Computed values

the aqueous cleavage of the Sn-O bond of Sn(OH)3-OSn(OH)3 (a cluster model of SnO2) by H2SO4, 3 further explicit waters, etchant at 1 mol/L, its parts already together, a path on which the metal first binds the new group by PBE0-D3(BJ)/SMD//B3LYP-D4 (remark: this method missed its lab check; the metal has fewer neighbors than in many solids, so may react far more easily than its film; the metal may hold too few waters; ωB97M-V's barriers on metals are below measured ones; forms with a further bridge, which can be much lower, were left out) -> Gibbs energy of activation at 25 °C taken as the largest increase from the reactants or any preceding minimum 48.2 kJ/mol, log10 of the pseudo-first-order Eyring rate constant per bond in s⁻¹ at 25 °C and 1 mol/L preassociated etchant 4.3
a-HfO<sub>2</sub> (6.7 OH/nm²), reaction OH* + iPrOH → OiPr* + H2O (iPrOH = isopropanol), 1.19 nm² cell by HSE06-D3(BJ)//r²SCAN+rVV10 (remark: r2SCAN+rVV10 missed its lab check on barriers; one patch of a glass that a learned potential made) -> barrier height measured from the adsorbed state 0.61 eV, saddle-point energy relative to the isolated reactants -0.64 eV
α-cristobalite SiO2(101) with 4.9 single silanols per nm², reaction O-WF5* + AlEt3 → O-WEtF4* + AlEt2F (ligand swap with a co-reactant; following O-H* + WF6 → O-WF5* + HF; the grafted W is bonded to one O of the surface), 1.63 nm² cell by RPBE//r²SCAN+rVV10 (remark: not checked against measurements) -> pre-reaction adsorption energy, negative when bound -0.03 eV, ΔE<sub>rxn</sub> from the separated reactants to the separated products -0.22 eV, reaction energy from separated reactants to separated products, best site found -0.20 eV, reaction energy from separated reactants to adsorbed products, before desorption -0.16 eV, ΔE<sub>des</sub> of the gaseous product -0.06 eV
tetragonal Ge<sub>3</sub>Mo<sub>5</sub> (I4/mcm), r2SCAN structure by r²SCAN + spin-orbit coupling + Boltzmann transport with a constant relaxation time (remark: the same calculation in r2SCAN missed its lab check on Hall coefficients for a constant mean free path) -> ordinary Hall coefficient R<sub>0</sub> at 295 K in a weak field parallel to a (negative for electron-like carriers) -3.66 ×10⁻¹⁰ m³/C, R<sub>H</sub> (ordinary, B → 0, B ∥ c, T = 295 K, negative if electron-like) 2.89 ×10⁻¹⁰ m³/C, low-field ordinary Hall constant at 295 K, averaged over field directions (positive if hole-like) -1.48 ×10⁻¹⁰ m³/C
reaction Ti(N(CH3)2)* → Ti(CH3NCH2)* + H* on Al-terminated Al3Ti(110) by harmonic transition-state theory on rev-vdW-DF2 (remark: this method missed its lab check on barriers; the program warned about an electronic state; the barrier may be too low, as DFT didn't follow the whole path) -> log10 of the forward rate coefficient in s⁻¹ at 200 °C 8.1, log10 of the forward rate coefficient in s⁻¹ at 300 °C 8.9, log10 of the forward rate coefficient in s⁻¹ at 400 °C 9.5
slab model of the orthorhombic Pca21 ZrO<sub>2</sub> (010) surface (free-standing, 6 cation layers), polar axis c, bare by one-shot HSE06 on r²SCAN+rVV10 orbitals and geometries (remark: not checked against measurements) -> surface energy σ (mean of both faces) 1.75 J/m^2, relative energy with the bulk monoclinic (P21/c) phase set to zero 550.0 meV per cation, bulk energy difference ΔE, parent phase minus monoclinic (P21/c) phase 62.4 meV per cation
Ti(NH<sub>3</sub>)F<sub>2</sub>* dissociation to Ti(NH<sub>3</sub>)F* + F* on the TiN(100) surface exposing both N and Ti by r²SCAN+rVV10//rev-vdW-DF2 (remark: this method puts whole depositions too far uphill) -> reaction energy E<sub>rxn</sub>, non-interacting separate adsorbates 1.43 eV
reaction Ru(CH2CHCHCH2)(PhEt)* + O* → Ru(CH2CHCHCH2)* + cyclo[C(CH2CH3)(O)CHCHCHCHCH]* on Ru(0001), PhEt: ethylbenzene by r²SCAN+rVV10//rev-vdW-DF2 (remark: the same calculation in rev-vdW-DF2 missed its lab check; the path may rise further; only an estimate, as no saddle converged) -> transition-state energy relative to the separately adsorbed reactants 1.94 eV
*IrH(PF<sub>3</sub>)<sub>4</sub> → *Ir(PF<sub>3</sub>)<sub>4</sub> + *H over Ir(111) by RPBE//rev-vdW-DF2 (remark: no saddle, as the path falls straight to the products; further bonds break past the saddle; the reactant is unbound in this method, so this means little) -> barrier along the proposed path, relative to the adsorbed reactant 0.97 eV
SiGe (F-43m), recoiling Ge atom, bonded to 4 Si, 144-atom cell at 0 K, kicked along [-0.08 -1 -0.75], 33° from pointing at a bonded neighbour, on a line that passes 0.6 Å from the Ge atom 3.9 Å ahead, one trajectory after a recoil of 17.2 eV by PBEsol on r²SCAN geometries (remark: not checked against measurements) -> excess potential energy ΔE<sub>pot</sub> over the pristine lattice at the trajectory's highest-energy snapshot 11.78 eV
amorphous ternary oxide containing indium and gallium in a mole ratio of 2 to 1, O atom (bonded to 1 In and 2 Ga; 3.28 Å from the defect) at an O vacancy (charge 0; the missing O was bonded to 2 In and 1 Ga; nearest metals In at 1.5 Å, In at 1.8 Å, Ga at 1.9 Å, Ga at 3.5 Å and In at 3.6 Å) by HSE06 on r²SCAN geometries (remark: such values missed their lab check; a learned potential made the glass) -> electric quadrupole coupling constant C_Q of the O-17 nucleus 5.65 MHz
amorphous Al2O3 with 7.2 OH per nm², carrying the product of O-H* + RuO4 → O-RuO3(OH)*, H2 adsorbed, 1.11 nm² cell, gas at 10 Pa by transition-state theory on optB88-vdW//r²SCAN+rVV10 (remark: not checked against measurements; one patch of a glass that a learned potential made; the slab has a lower form) -> log10 of the equilibrium fractional coverage of the molecular (non-dissociated) precursor state at 250 °C, ignoring its reactions -7.4
cyclo[CH(SiCl)CHCHCHCH]* → cyclo[CH(Si)CHCHCHCH]* + Cl* on Si-terminated C54-TiSi<sub>2</sub>(111) by harmonic transition-state theory on RPBE//rev-vdW-DF2 -> log10 of the forward rate coefficient in s⁻¹ at 200 °C 0.4, log10 of the forward rate coefficient in s⁻¹ at 300 °C 2.2, log10 of the forward rate coefficient in s⁻¹ at 400 °C 3.4, common logarithm of the rate constant of the back reaction in s⁻¹ per site, at 300 °C and unit coverages 7.0
SiO<sub>2</sub>/Si(001) structure after nitridation, Si atom (bonded to 3 Si at 2.30 to 2.42 Å; 0.0 Å from the defect's centre; 1.0 Å into the Si from the interface) at a Si dangling bond (backed by three Si, a centre of the Pb family) (charge 0; spin moment 1 μB; 1.0 Å into the Si from the interface) in a stack by HSE06 (remark: one small model of the interface) -> Si IAO charge (ground state) -0.12 e
polar orthorhombic (Pca21) HfO<sub>2</sub> with Co on 6.25% of the cation sites and compensating vacancies on 3.12% of the O sites, stress-free, one quasi-random Hf30Co2O62 cell, uniform polarization reversal with oxygen crossing the cation planes, through Pbcm by r²SCAN+rVV10 (remark: this method missed its lab check; real films switch at far lower fields) -> intrinsic switching field from the maximum slope of the energy path, forward 17.0 MV/cm, intrinsic coercive field from max. dE/dP along the path, backward switching 17.1 MV/cm
adsorbed CH<sub>3</sub>CH(CH<sub>3</sub>)NCHCNC(CH<sub>2</sub>)CH<sub>3</sub> on the Ni-terminated (100) surface of δ-Ni<sub>2</sub>Si (axis convention b < a < c) by optB88-vdW//rev-vdW-DF2 (remark: the same calculation in rev-vdW-DF2 missed its lab check) -> E<sub>f</sub> [CH<sub>4</sub>(g)/NH<sub>3</sub>(g)/H<sub>2</sub>(g) reference] 6.91 eV
non-crystalline In–Ga–Zn oxide with [In]:[Ga]:[Zn] = 1:3:6, O atom (bonded to 1 Ga and 3 Zn; 3.18 Å from the defect) at an O vacancy holding one H (charge +1; as H on metal; the missing O was bonded to 1 Ga and 3 Zn; nearest metals Ga at 1.7 Å, Zn at 2.1 Å, Zn at 2.4 Å, Zn at 2.8 Å and Zn at 3.3 Å) by r²SCAN (remark: not checked against measurements; a learned potential made the glass; without the cell's charged background, about 0.2 eV higher per unit of positive charge; with the core hole its sign may differ) -> initial-state O 1s core-level binding energy shift relative to the O average in the defect-free film 0.40 eV, initial-state chemical shift of the O 1s XPS binding energy from the same atom's defect-free value 0.26 eV
the aqueous cleavage of the Si-N bond of Si(NH2)3-N(SiH3)2 (a cluster model of silicon nitride) by NH2OH (by its O), 3 further explicit waters, etchant at 1 mol/L, associative path by PBE0-D3(BJ)/SMD//B3LYP-D4 (remark: this method missed its lab check) -> G(reactant complex) − G(separated reactants) at 25 °C 13.6 kJ/mol, free energy of the Si–O bond-forming transition state TS1 relative to the isolated reactants at 25 °C 66.3 kJ/mol, ΔG(INT1, adduct) at 25 °C relative to separated reactants 4.5 kJ/mol, Gibbs free energy of the second transition state (H transfer) relative to the separated reactants at 25 °C 30.3 kJ/mol, G(INT2, adduct) − G(separated reactants) at 25 °C 29.4 kJ/mol, ΔG(TS3, Si–O formation) vs. separated reactants at 25 °C 66.4 kJ/mol
gaseous WH2F4, name: tetrafluorodihydridotungsten by ωB97M-V//ωB97X-D3(BJ) (remark: not checked against measurements) -> VIE 11.99 eV, adiabatic IP (cation undergoes rearrangement) 8.76 eV, vertical EA 2.09 eV, EA (adiabatic) 2.65 eV, E(neutral) − E(anion) at the anion's equilibrium geometry 3.21 eV
beta-silicon nitride, nitrogen–silicon divacancy (VN–VSi), charge +1, spin 1, on the N site with 3 Si at a mean 1.73 Å, about C1 symmetry, nucleus: Si with 4 N at 1.69 to 1.74 Å, 1.69 Å from the atom with the most spin by HSE06 (remark: the isotropic part lacks core polarization) -> ²⁹Si isotropic hf coupling (A<sub>xx</sub> + A<sub>yy</sub> + A<sub>zz</sub>)/3 12.3 MHz, anisotropic part b of the silicon-29 hyperfine interaction (where A∥ = a + 2b) -1.38 MHz
cubic niobium (Nb) (Im-3m), in tension along [110], other stresses relaxed by r²SCAN (remark: the structure may change to another form before the highest stress; past the first instability in r2SCAN) -> dilatation at 30% applied strain in tension 13.9 %, dilatation at 32.5% applied strain in tension 15.5 %, dilatation at 35% applied strain in tension 17.1 %, dilatation at 37.5% applied strain in tension 18.7 %, dilatation at 40% applied strain in tension 20.4 %, dilatation at 42.5% applied strain in tension 22.2 %
monoclinic IGZO (InGaZnO<sub>4</sub>) (P2/m), N interstitial defect (N<sub>i</sub>), Ga and Zn ordered in rows, charge +1, spin 1, about Cs symmetry, nucleus: In with 6 O at 2.10 to 2.31 Å, 2.95 Å from the atom with the most spin by PBEsol on HSE06 geometries (remark: this charge is never the stable one) -> ¹¹⁵In nuclear quadrupole coupling constant 196 MHz, atomic spin population (Voronoi partitioning) 0.010 electrons
4-atom antimony nucleus on the graphene surface, lowest heaped or upright form by r²SCAN+rVV10 -> r<sub>min</sub>(Sb-Sb) within the cluster 2.82 angstrom, shortest interatomic distance to C in the surface 3.60 angstrom, total Bader charge of the cluster 0.04 e, net Hirshfeld spin moment of the cluster 0.0 μ_B, adhesion energy relative to the free cluster frozen in its supported geometry (positive = bound) 0.50 eV
a 5-layer stack of BN in Ab Bc Ab Ba Ac stacking, sites lettered from the bottom, anions in capitals by LDA (remark: not checked against measurements) -> valence band edge referenced to the upper vacuum level -5.984 eV, conduction band edge with respect to the vacuum level above the slab -1.828 eV